First-principles data

With rev-vdW-DF2//r2SCAN+rVV10, we obtain for the reaction HfCl4 → HfCl3* + Cl* at a full inhibitor layer of methanethiol (bound by MeSH + OH* → CH3S* + H2O; 3.3 per nm²) on amorphous HfO2 with 6.7 OH per nm² (1.19 nm² cell) (remark: not checked against measurements; one patch of a glass that a learned potential made) a reaction energy from the separated reactants to the adsorbed products of -1.05 eV.